{"compound": "ordered Sn₀.₅Si₃.₅Ge₃C", "space_group": "R3m, rhombohedral", "method": "r2SCAN meta-GGA", "formation enthalpy [eV per atom]": 0.24}
{"compound": "AlTaGe", "space_group": "Cmcm, orthorhombic", "system": "constrained to the HfAlGe lattice", "method": "vdW-DF-cx", "calculated bandgap [eV]": 0.00}